Within HSE06 on r2SCAN geometries, an O atom (bonded to 3 In; 3.87 Å from the defect) at interstitial H (charge +1; as a hydroxyl; nearest metals Ga at 2.3 Å, Zn at 2.4 Å, Ga at 2.7 Å, Zn at 2.9 Å and Ga at 3.6 Å) in amorphous In-Ga-Zn-O (In:Ga:Zn = 1:1:2) (remark: such values missed their lab check; a learned potential made the glass) is found to have a ¹⁷O quadrupolar coupling constant C_Q of 5.42 MHz.